Computed values

When the (10-10) surface of hexagonal Ta2RuFe3 (P63/mmc) (4.1 Å thin film) is calculated with HSE12, the computed bandgap energy is 0.00 eV.